{"compound": "H-covered Si(110) surface, apart from the reacting sites", "system": "reaction Si3H8(g) → Si2H5* + SiH3* (dissociative adsorption) at two top atoms that surface each other across a trough (bare Si and bare Si), 1.25 nm² slab cell", "method": "r2SCAN+rVV10", "Si-Si distance at the transition state (a bond that the reaction forms, shorter of two) [Å]": 2.65, "Si-Si distance at the transition state (a bond that the reaction forms, longer of two) [Å]": 3.13, "d(Si–Si) at the TS (bond cleaved) [Å]": 2.40, "lower-bound estimate of the transition structure's imaginary frequency [1/cm]": 107}